Computed values

Q: What does HSEsol give for Pd3P2S8 in P-3m1?
A: The theoretical Eg^dir is 2.84 eV.

Task: estimate the HSE06 result for Ba3Ho2P4S16 in Pbcn, orthorhombic (on the r2SCAN structure) (remark: 4f levels left out).
Answer: theoretical Eg^dir 3.42 eV

Q: What does HSEsol give for linnaeite (Co3S4)?
A: The theoretical Eg^dir is 2.07 eV.

Task: estimate the GLLB-SC result for CsYZnSe3 in Cmcm, orthorhombic (on the r2SCAN+rVV10 structure).
Answer: theoretical Eg^dir 3.80 eV
In experiments on it, the band gap is 2.41 eV (orthorhombic, single crystal, (010) face).